DFT results

| formula | system | method | ⁶⁷Zn electric quadrupole coupling e²qQ/h [MHz] | Voronoi spin population of the atom [electrons] |
|---|---|---|---|---|
| wurtzite ZnO | (Ga_Zn–V_Zn) defect complex, charge 0, spin 1/2, about C1 symmetry, nucleus: Zn with 4 O at 1.92 to 2.01 Å, 2.01 Å from the atom with the most spin | PBEsol on HSE06 geometries | 8.65 | 0.017 |